Computed values

## elementary step NH3* → NH2* + H* on EtCp-covered Ir(211) (1.6 EtCp nm⁻²), simulation cell of 1.82 nm² in the surface plane
optB88-vdW//rev-vdW-DF2 results
remark: the same calculation in rev-vdW-DF2 missed its lab check on clean surfaces' barriers; the clean surface's cell may differ in width
energy of the transition state less that on the clean surface, both relative to the gas: 0.27 eV

## breakup of surface-bound (CH3)2NNH2 into adsorbed N(CH3)2 and NH2 fragments on the (0001) face of ruthenium already carrying 9.8 NH per square nanometer, simulation cell of 1.02 nm² in the surface plane
optB88-vdW//rev-vdW-DF2 results
remark: the same calculation in rev-vdW-DF2 missed its lab check on clean surfaces' barriers; the layer rearranges into a higher form than its reference, and a lower one may exist; it binds differently on the clean surface
energy of the transition state less that on the clean surface, both relative to the gas: 1.45 eV

## dissociation of adsorbed (CH3)2NNH2 into adsorbed N(CH3)2 and NH2 on Mo(110) with 1.7 ethylbenzene (PhEt) molecules per nm² already adsorbed, 1.75 nm² cell, PhEt: ethylbenzene
optB88-vdW//rev-vdW-DF2 results
remark: the same calculation in rev-vdW-DF2 missed its lab check on clean surfaces' barriers; the search may have missed a lower arrangement of the layer; the clean surface's cell may differ in width
energy of the transition state less that on the clean surface, both relative to the gas: 0.49 eV

## reaction Rh(cod)(Cp)* → Rh(Cp)* + cod* on Rh(211) precovered with 1.1 (Cp) per nm², 1.78 nm² cell, cod: 1,5-cyclooctadiene
r2SCAN+rVV10//rev-vdW-DF2 results
remark: the same calculation in rev-vdW-DF2 missed its lab check on clean surfaces' barriers; DFT didn't follow the whole path; the slab's lower magnetic state isn't used; the clean surface's value is doubtful
energy of the transition state less that on the clean surface, both relative to the gas: 0.65 eV

## SiCl4(ads) → SiCl3(ads) + Cl(ads) on MoSi2(112) (tetragonal, Si termination, I precoverage 5.6 nm⁻²), simulation cell of 1.24 nm² in the surface plane
r2SCAN+rVV10//rev-vdW-DF2 results
remark: the same calculation in rev-vdW-DF2 missed its lab check on clean surfaces' barriers; the barrier may be too high, as the path starts above the reactants' lowest state; the surface itself rearranges; the layer rearranges into a higher form than its reference, and a lower one may exist; the search may have missed a lower arrangement of the layer; it binds differently on the clean surface
energy of the transition state less that on the clean surface, both relative to the gas: 1.57 eV

## H loss from Ta(CH3)3Cl2* to give Ta(CH2)(CH3)2Cl2* and H* on the Si-terminated (10-12) facet of TaSi2 already carrying 7.9 Cl adatoms per nm², simulation cell of 1.53 nm² in the surface plane
rev-vdW-DF2 results
remark: this method missed its lab check on clean surfaces' barriers; the surface itself rearranges; counts from the reactant's rearranged layer; the top may be too high, as its layer is in a higher form than the reactant's; may include a further rebuilding of the surface; it binds differently on the clean surface
energy of the transition state less that on the clean surface, both relative to the gas: 2.62 eV

## the reaction Si2Cl6* → 2 SiCl3* on Si-terminated Mo3Si(110) precovered with 3.0 PF3 per nm², 1.35 nm² cell
RPBE//rev-vdW-DF2 results
remark: the layer rearranges into a higher form than its reference, and a lower one may exist; only an estimate, as no saddle converged; it binds differently on the clean surface; the clean surface's value is doubtful
energy of the transition state less that on the clean surface, both relative to the gas: 1.32 eV

## the reaction Cu(P(CH3)3)(Cp)* → Cu(P(CH3)3)* + (Cp)* on Al-terminated θ-CuAl2(001) precovered with 16.4 H per nm², 1.83 nm² cell
optB88-vdW//rev-vdW-DF2 results
remark: the same calculation in rev-vdW-DF2 missed its lab check on clean surfaces' barriers; the saddle has no imaginary mode on a rigid slab; the surface itself rearranges; may include a further rebuilding of the surface
energy of the transition state less that on the clean surface, both relative to the gas: 1.13 eV

## reaction Al(CH3)2Cl* → Al(CH3)Cl* + CH3* on Al/Sc-terminated Al3Sc(111) precovered with 2.5 acac per nm², 2.03 nm² cell, acac: acetylacetonate
RPBE//rev-vdW-DF2 results
remark: the barrier may be too high, as the path starts above the reactants' lowest state; it binds differently on the clean surface; the clean surface's cell may differ in width
energy of the transition state less that on the clean surface, both relative to the gas: 0.36 eV

## reaction Co(acac)2* → Co(CH3C(O)CHC(CH2)O)(acac)* + H* on Si-terminated CoSi2(111) precovered with 4.7 I per nm², 1.49 nm² cell, acac: acetylacetonate
rev-vdW-DF2 results
remark: this method missed its lab check on clean surfaces' barriers; the layer rearranges into a higher form than its reference, and a lower one may exist; it binds differently on the clean surface
energy of the transition state less that on the clean surface, both relative to the gas: 1.24 eV

## CoCl2* dissociation to CoCl* and Cl* on the Al/Co-terminated CoAl(110) surface at a preadsorbed Al coverage of 14.3 nm⁻², simulation cell of 0.91 nm² in the surface plane
RPBE//rev-vdW-DF2 results
remark: the clean surface's value is doubtful
energy of the transition state less that on the clean surface, both relative to the gas: -1.43 eV

## reaction Si3H8* → SiH3SiH2* + SiH3* on Ni/Si-terminated NiSi(111) precovered with 1.9 dmap per nm², 1.54 nm² cell, dmap: 1-dimethylamino-2-propoxide
rev-vdW-DF2 results
remark: this method missed its lab check on clean surfaces' barriers; the layer has a lower arrangement that the search missed; getting through the layer probably has a higher barrier; only an estimate, as no saddle converged; the clean surface's cell may differ in width
energy of the transition state less that on the clean surface, both relative to the gas: 0.02 eV

## Si3H8* dissociation to SiH3SiHSiH3* and H* on the Co/Si-terminated CoSi(100) surface with 13.7 preadsorbed Si atoms per nm², simulation cell of 1.17 nm² in the surface plane
optB88-vdW//rev-vdW-DF2 results
remark: the same calculation in rev-vdW-DF2 missed its lab check on clean surfaces' barriers; it binds differently on the clean surface; the clean surface's value is doubtful
energy of the transition state less that on the clean surface, both relative to the gas: 2.68 eV